First-principles data

| Compound | Space group | Case | Method | Remark | Relaxation volume of one Se interstitial [Å^3] |
|---|---|---|---|---|---|
| Hf2MoC3 | P-3m1 | interstitial Se | r²SCAN | with one C atom pushed out of its site | 29.4 |